Simulation summary

trigonal potassium hexahydridosilicate(11-20), slab thickness = 10.6 Å by PBEsol+D3(BJ) (remark: doubtful: it includes the strain energy of another functional's geometry) -> surface energy 0.57 J/m2
CdZn3Hg2Mg2S8 (Pm) by MACE-MPA-0 (machine-learned potential) -> transverse speed of sound in a polycrystal 2.096 km/s, elastic Debye temperature 245.2 K
monoclinic Cu2SiS3 (Cc), V substituting for Si, 25% V by PBEsol+SOC -> net spin moment of the cell 1.005 μB, largest spin moment on one atom 1.083 μB, largest orbital moment on one atom, in size 0.016 μB
LiAuH2 (R-3m), (11-20) surface, 14.1 Å film by mTASK -> calculated band gap 1.98 eV
InZr3C (C2/m), neutral vacancy on the zirconium sublattice (14-fold site), 30-atom simulation cell by DFT-HSE06 -> density of states within about 0.4 eV of the Fermi level 0.432 states/eV per atom
TeSe5(100) (C2), slab thickness = 21.1 Å by DFT-r2SCAN -> ionization energy 5.67 eV
Y3Cu4Si2 (C2/m), (001) surface, 15.3 Å film by DFT-PBEsol (remark: doubtful: the cells may differ in a second way, such as a distortion that only some of them made, so their differences needn't come from the stated change) -> work function 3.09 eV
MoWTa2S8 (Imm2), sulfur-site arsenic (site 4 of 4), on 1 of 16 sublattice sites by rVV10 -> density of states within about 0.4 eV of the Fermi level 0.527 states/eV per atom
Mn2CdBr6 (P-31m), freestanding sheet, 2-layer slab by r2SCAN+rVV10 -> mean distance to the nearest neighbour 2.699 Å, height between the outermost atoms 9.345 Å, mean spacing of the layers 6.281 Å
Cs3RbCu2P2 (Pm) by DFT-r2SCAN -> calculated widest gap near the Fermi level 0.943 eV, calculated gap between filled and empty levels 0.943 eV
RhCa8(111) (Fm-3m), slab thickness = 19.1 Å by DFT-r2SCAN -> work function 2.86 eV
VZnO3(010) (Cmcm), slab thickness = 15.2 Å by DFT-PBEsol -> ionization energy 5.05 eV